First-principles data

O transfer from adsorbed HCHO to the Si/Ti-terminated C54-TiSi<sub>2</sub>(131) surface (unit cell with a < b < c) to give CH<sub>2</sub>* and O* by RPBE//rev-vdW-DF2 (remark: not checked against measurements) -> reaction energy (each species adsorbed separately) -1.34 eV
bare Al(111), band of the rock of CH3 bonded to Si (the 3rd highest in wavenumber of 3 such; one mode per cell) at the reacting site after the step SiMe3(NMe2) → SiMe3* + NMe2*, 1.1 nm² cell by rev-vdW-DF2 (remark: not checked against measurements; the product may have lower forms) -> infrared intensity (per cell, field normal to the surface) 0.0 km/mol
Zn-site-doped ZnO (P63mc, [Re]/([Re]+[Zn]) = 2.78%, N_Re = 1.2×10²¹ cm⁻³), periodic neutral dopants, r2SCAN lattice of the undoped material, dopant site symmetry 1, SOC not included by LAK on r²SCAN geometries (remark: not checked against measurements; another form is close in energy, and other methods may prefer it) -> shift of the valence band edge on doping (aligned at the host's cores) -0.057 eV, spectral weight kept by the valence band edge 79 %, share of the valence band edge on Re 1.3 %, spin splitting of the valence band edge (minority minus majority) 0.023 eV
hydroxylated monoclinic HfO<sub>2</sub>(-111) slab carrying 2.3 bridging and 2.3 terminal OH groups per square nanometer, band of the Hf-O stretch of OH bonded to two Hf (the lower in wavenumber of 2 such; one mode per cell) at the reacting site after the step O-H* + HfCl4 → O-HfCl3* + HCl, A<sub>cell</sub> = 1.3 nm² by rev-vdW-DF2 (remark: not checked against measurements; the product may have lower forms; less sure, as it couples to atoms that were held) -> infrared intensity (per cell, field normal to the surface) 6.0 km/mol
gas-phase formation of SiClF<sub>3</sub> and TiCl<sub>3</sub>F from SiF<sub>4</sub> and TiCl<sub>4</sub> via ligand exchange by PW6B95-D3(BJ)//ωB97X-D3(BJ) (remark: not checked against measurements) -> reaction enthalpy at 298 K 33.6 kJ/mol
amorphous InGaZnO4 with 6.9 OH per nm², band of the antisymmetric deformation of CH3 bonded to C (mixed with the scissor of CH2 bonded to C and N; 4 modes per cell) at the reacting site before the step O-SiH2(NEt2)* + H2O → O-SiH2(OH)* + HNEt2 (earlier: SiH2(NEt2)2 binds at O-H and loses NEt2 as HNEt2), 1.2 nm² cell by r²SCAN+rVV10 (remark: such values missed their lab check in r2SCAN+rVV10; one small patch, and a learned potential made the glass) -> harmonic wavenumber of the band's lowest mode 1464 cm-1, harmonic wavenumber of the band's highest mode 1503 cm-1
amorphous Ga-Zn oxide (Ga:Zn = 1:1), O atom (neighbours Zn at 1.93 Å (which has 4 O), Ga at 1.95 Å (4 O), Zn at 2.07 Å (4 O), Zn at 2.16 Å (4 O)), defect-free, quenched sample 8 by DFT (r2SCAN) (remark: not checked against measurements; a learned potential made the glass) -> initial-state O 1s binding-energy shift (relative to its element's mean in the defect-free film) 0.32 eV
Re_3 on β-Si<sub>3</sub>N<sub>4</sub>(10-10) (4.5 NH<sub>2</sub> nm⁻² and 4.5 NH nm⁻²) by r²SCAN+rVV10 (remark: this method missed its lab check; reactions weren't searched for, so a lower one may exist) -> energy of a form that breaks surface bonds, relative to the lowest intact form -1.38 eV
non-crystalline In–Ga–Zn oxide with [In]:[Ga]:[Zn] = 4:1:1, hydroxyl's O at interstitial H (charge -1; with two electrons trapped on metals) by DFT (r2SCAN) (remark: such values missed their lab check; a learned potential made the glass; some sites may ionize in a larger cell; some sites aren't minima in HSE06; most sites include a lasting rearrangement of the glass; most sites are probably less stable than at charge +1) -> size of the quadrupole coupling C_Q of ¹⁷O (mean over 30 sites) 5.49 MHz, size of the quadrupole coupling C_Q of ¹⁷O (lowest of 30 sites) 2.75 MHz, size of the quadrupole coupling C_Q of ¹⁷O (highest of 30 sites) 7.32 MHz, scatter (1σ) of the size of the quadrupole coupling C_Q of ¹⁷O (over 30 sites) 1.19 MHz, size of the quadrupole coupling C_Q of ¹⁷O (mean over the 7 sites where it's bonded to 2 In) 5.27 MHz, size of the quadrupole coupling C_Q of ¹⁷O (mean over the 7 sites where it's bonded to 2 In and 1 Zn) 5.18 MHz
reaction SiH<sub>3</sub>CH<sub>3</sub>* → SiH<sub>2</sub>CH<sub>3</sub>* + H* on Si-terminated PtSi(011) (axes b < a < c) precovered with 6.3 Cl per nm², lateral cell area: 1.58 nm² by harmonic transition-state theory on optB88-vdW//rev-vdW-DF2 (remark: the same calculation in rev-vdW-DF2 missed its lab check on clean surfaces' barriers; the surface itself rearranges) -> log10 of the forward rate constant in s⁻¹ (200 °C) 4.0, log10 of the forward rate constant in s⁻¹ (300 °C) 5.1, log10 of the forward rate constant in s⁻¹ (400 °C) 5.9, log10 of the backward rate constant in s⁻¹ (300 °C, per site at unit coverages) 7.9, log10 of the reaction probability per collision from the gas (300 °C, if the layer doesn't block it) -7.5
MgO (magnesium oxide), Rh<sub>Mg</sub>, lowest formation energy configuration for each q by DD-r²SCAN (remark: the supercell may bias an open shell's anisotropy; not checked against measurements) -> isotropic principal value of the elastic dipole (positive if it expands the crystal) (charge -1, Fermi level at the valence band top) 10.4 eV
β-gallium(III) oxide (C2/m), C<sub>O</sub>-Sn<sub>Ga</sub>, charge +1, on the O site with 3 Ga at 1.84 to 1.94 Å and the Ga site with 6 O at 1.94 to 2.07 Å, atom: Ga with 3 O at 1.85 to 1.89 Å and 1 C at 1.94 Å, 1.9 Å from the defect by r²SCAN ΔSCF (remark: such values missed their lab check, which had only other elements) -> core-level Ga 2p binding-energy shift (relative to the same site in the perfect crystal) -0.15 eV, core-level Ga 2p binding-energy shift (relative to the mean over Ga's sites in the perfect crystal) -0.10 eV, initial-state part of the Ga 2p shift (relative to the same site in the perfect crystal) 0.12 eV, final-state (screening) part of the Ga 2p shift (relative to the same site in the perfect crystal) -0.27 eV
hexagonal SiC (silicon carbide) (P6<sub>3</sub>mc), Si interstitial at a threading edge dislocation, 4H, Burgers vector b = 1/3⟨11-20⟩, dislocation line ∥ [0001], (1-100) glide plane, most stable core found, one defect every 10.1 Å along the dislocation by DFT (r2SCAN) (remark: not checked against measurements) -> transition level above the bulk valence band (+1/0, at the core) 1.03 eV, transition level above the bulk valence band (+3/+2, in the bulk) 0.54 eV, transition level above the bulk valence band (+2/0, in the bulk) 1.80 eV
tetragonal HfSiO<sub>4</sub> (hafnium silicate) (I4<sub>1</sub>/amd), Ni<sub>Hf</sub>, lowest formation energy configuration for each q by hybrid DFT (HSE06) (remark: the supercell may bias an open shell's anisotropy; not checked against measurements) -> slope of the formation energy with tensile biaxial strain in the (001) plane (charge 0) 56 meV/%, slope of the formation energy with tensile strain under uniaxial stress along [100] (charge 0, minimum over orientations) -6 meV/%, slope of the formation energy with tensile strain under uniaxial stress along [100] (charge 0, maximum over orientations) 59 meV/%
[Rh(C<sub>3</sub>H<sub>4</sub>N<sub>2</sub>)(OH)(H<sub>2</sub>O)<sub>4</sub>]2+ (solvent: water), octahedral, singlet, ligand bound by 1 ring N, protonated at ring N; ligand, in any protonation state: imidazole by B3LYP-D4/C-PCM with no outer waters -> bond length from Rh to the ligand's ring N 1.992 Å, bond length from Rh to hydroxide 1.965 Å, shortest bond length from Rh to water 2.055 Å, longest bond length from Rh to water 2.134 Å
Sb-substituted In<sub>2</sub>O<sub>3</sub> (Ia-3, 1.56% of In atoms replaced, dopant density 4.8×10²⁰ cm⁻³), neutral dopants periodically arranged on sites with 6-fold oxygen coordination, undoped lattice constants from r2SCAN, SOC omitted by DFT (r2SCAN) (remark: the same calculation in HSE06 missed its lab check) -> calculated change in the band gap (undoped host with as many electrons in jellium) -0.020 eV, rise of the absorption edge (undoped host with as many electrons in jellium) 1.206 eV, optical effective mass (undoped host with as many electrons in jellium) 0.388 m_e, unscreened plasma energy (undoped host with as many electrons in jellium) 1.84 eV
cubic Ge (germanium) (Fd-3m), Ni dopant on the Ge lattice site at the Shockley partial with 90° between its line and Burgers vector, Burgers vector 1/6⟨112⟩, line along ⟨110⟩, glide plane (111), core structure: glide set, with the single-period reconstruction, one defect per 16.1 Å of line by DFT (r2SCAN) -> distance from Ni to its nearest atom (at the core, charge -1) 2.27 Å, Löwdin charge of Ni (at the core, charge -1) 0.59 e, Hirshfeld moment of Ni (at the core, charge -1) 0.42 μB, distance of its best site from the core's centre (charge -1) 1.3 Å, excess Voronoi volume of its best site in the clean core (charge -1) -0.6 %
hexagonal germania, Y<sub>Ge</sub>-Y<sub>Ge</sub>, charge -1, spin 1/2, about C1 symmetry, nucleus: O with 1 Ge at 1.81 Å, with the most spin by hybrid DFT (HSE06) (remark: this charge is never the stable one) -> net p spin on the atom (in its PAW sphere) 0.719 electrons
Pbcn-HfO<sub>2</sub> containing 3.12 at.% Al (cation basis) and 1.56 at.% H (anion basis), cell and ions relaxed to zero stress, single Hf<sub>31</sub>AlO<sub>63</sub>H SQS cell by HSE06 on r²SCAN+rVV10 geometries (remark: not checked against measurements) -> highest filled level relative to the polar Pca21 phase's (aligned at the anions) -0.18 eV, lowest empty level relative to the polar Pca21 phase's (aligned at the anions) 0.18 eV
Na substituted at the Ru position in non-crystalline Ru<sub>80</sub>P<sub>20</sub>, averaged over sites by PBEsol on r²SCAN geometries (remark: not checked against measurements; a learned potential made the glass) -> substitution energy (against bulk Na and bulk Ru) 1.84 eV
CH3 adsorbed on Al/Rh-terminated RhAl(110) precovered with 9.9 Al per nm², 1.01 nm² cell by r²SCAN+rVV10//rev-vdW-DF2 (remark: the same calculation in rev-vdW-DF2 missed its lab check on clean surfaces) -> adsorption energy (negative if bound) -2.76 eV, change in adsorption energy from the clean surface (positive if weaker) -0.85 eV
monoclinic zirconium dioxide, Sr<sub>Zr</sub>, spin-polarized, total moment 1 μB at charge state +1 and 0 μB at charge state 0 by DD-r²SCAN (remark: the same atoms are lower as another defect; such values missed their lab check) -> vertical emission energy if radiative (electron capture at charge +1) 3.39 eV
amorphous In-Ga-Zn oxide (In:Ga:Zn = 3:2:1), O atom (bonded to 3 In; 2.92 Å from the defect) at an O vacancy holding one H (charge +1; as H on metal; the missing O was bonded to 4 In; nearest metals In at 2.0 Å, In at 2.2 Å, In at 2.2 Å, In at 2.3 Å and Ga at 3.3 Å) by DFT (r2SCAN) (remark: not checked against measurements; a learned potential made the glass; without the cell's charged background, about 0.2 eV higher per unit of positive charge; with the core hole its sign may differ) -> initial-state O 1s binding-energy shift (relative to its element's mean in the defect-free film) -0.19 eV, initial-state O 1s binding-energy shift (relative to the same atom without the defect) 0.21 eV
bare (111)-oriented iridium surface, ordered monolayer of the thiol C11H22S (R-SH → RS* + ½ H2, R = undec-10-enyl), molecules packed at 3.93 per nm², 1 to a cell by r²SCAN+rVV10 on rev-vdW-DF2 geometries (remark: not checked against measurements) -> work function of the uncoated surface 5.63 eV
gaseous BMeEt, name: ethyl(methyl)boron by binary-encounter-Bethe (BEB) theory on G0W0 levels//ωB97X-D3(BJ) (remark: not checked against measurements) -> electron-impact ionization rate coefficient (Maxwellian electrons, kT = 2 eV) 5e-16 m³/s, electron-impact ionization rate coefficient (Maxwellian electrons, kT = 3 eV) 3e-15 m³/s, electron-impact ionization rate coefficient (Maxwellian electrons, kT = 5 eV) 1.7e-14 m³/s, electron-impact ionization rate coefficient (Maxwellian electrons, kT = 10 eV) 8.4e-14 m³/s
fluorinated m-HfO<sub>2</sub>(-111), F areal density 18.3 × 10¹⁴ cm⁻², reaction Hf(dmae)2* + F* + Hdmae(g) → Hf(dmae)3* + HF(g) (dmae = 2-dimethylaminoethoxide) at a top Hf atom (originally bonded to 6 F; already out on the surface, 6.3 Å from its lattice site), for a reconstructed variant of the surface, lateral cell area 1.31 nm² by ωB97M-V//r²SCAN+rVV10 (remark: not checked against measurements; crowded by its periodic images; includes a rearrangement of the surface; the surface has many rebuilt forms, and lower ones may exist; the surface is metastable, as it has a lower form) -> reaction energy of the ligand's uptake 0.16 eV
In–P bond oxidation in In(OH)<sub>2</sub>(H<sub>2</sub>O)-PH<sub>2</sub> (InP cluster model) by aqueous H<sub>2</sub>O<sub>2</sub>, 1 mol L⁻¹ etchant, stepwise oxidation mechanism, no extra explicit waters by ωB97M-V/SMD//B3LYP-D4 (remark: this method missed its lab check; includes the metal's uptake of water; the metal may hold too few waters) -> Gibbs energy of the reactant complex relative to the separated reactants (25 °C) 5.3 kJ/mol, Gibbs energy of the first transition state relative to the separated reactants (2 H transfers, 25 °C) 112.1 kJ/mol, Gibbs energy of the first intermediate relative to the separated reactants (with the bond whole and no new group other than water on the metal, 25 °C) 48.4 kJ/mol, Gibbs energy of the second transition state relative to the separated reactants (In-O forms and H transfer, 25 °C) 82.4 kJ/mol, Gibbs energy of the second intermediate relative to the separated reactants (with the bond whole and a new group other than water on the metal, 25 °C) 42.1 kJ/mol, Gibbs energy of the product complex relative to the separated reactants (25 °C) -313.6 kJ/mol
anatase TiO2 with 3 Sb for Ti and 1 Li for Ti in 16 formula units, lowest arrangement found, stress-free, space group C2, the ideal anatase cell's axes a ≤ b by DFT (PBEsol) (remark: not checked against measurements) -> lattice constant a 3.809 Å, lattice constant b 3.809 Å, lattice constant c 9.688 Å, volume per formula unit 35.14 Å³
amorphous InGa<sub>3</sub>Zn<sub>2</sub>O<sub>8</sub> with an amorphous HfO<sub>2</sub> overlayer, O vacancy with added N (charge -1; 1.0 Å into the amorphous HfO2 from the interface; nearest its centre are N at 0.0 Å, Hf at 2.0 Å and Hf at 2.0 Å) in a stack by PBEsol on HSE06 geometries (remark: atoms' shifts narrowly missed their lab check; one small model of the interface) -> initial-state O 1s binding-energy shift caused by the defect (one atom 3.4 Å from the defect's centre) -0.18 eV, initial-state O 1s binding-energy shift caused by the defect (mean over 2 atoms 3.5 Å from the defect's centre) -0.26 eV, initial-state O 1s binding-energy shift caused by the defect (one atom 3.6 Å from the defect's centre, the lower in value of 2 sorts there) -0.37 eV, initial-state O 1s binding-energy shift caused by the defect (one atom 3.6 Å from the defect's centre, the higher in value of 2 sorts there) -0.16 eV, initial-state Zn 2p binding-energy shift caused by the defect (mean over 2 atoms 3.7 Å from the defect's centre) -0.17 eV
Al(CH<sub>3</sub>)F<sub>2</sub>* → Al(CH<sub>3</sub>)F* + F* on Rh(100) by RPBE//rev-vdW-DF2 (remark: this method puts whole depositions too far uphill) -> reaction energy (each species adsorbed separately) 0.80 eV
an extra Co atom in amorphous sp²-bonded BN, charge +2, Fermi level at mid-gap, mean over cells' lowest sites by DFT (r2SCAN) (remark: not checked against measurements; the glass is a bond-switching model; the glass settled further in some cells) -> solution energy (against bulk Co) 2.23 eV, solution energy (against a free Co atom) -2.40 eV
amorphous In-Ga-O with In:Ga = 1:2, O atom (neighbours Ga at 1.86 Å (which has 4 O), Ga at 1.95 Å (5 O), In at 2.13 Å (6 O)), defect-free, melt-quenched sample 3, broadened by 1 eV, energy scale aligned to the experimental peak of ZnO by r²SCAN with a full core hole (remark: such values missed their lab check; a learned potential made the glass) -> onset of the O K-edge absorption (where the cross-section reaches 0.25 Mb) 532.04 eV, centroid of the O K-edge absorption (over 528 to 548 eV) 539.08 eV, peak energy of the O K-edge absorption (1st of 5 peaks) 533.7 eV, peak energy of the O K-edge absorption (2nd of 5 peaks) 536.9 eV, peak energy of the O K-edge absorption (3rd of 5 peaks) 541.0 eV, peak energy of the O K-edge absorption (4th of 5 peaks) 544.5 eV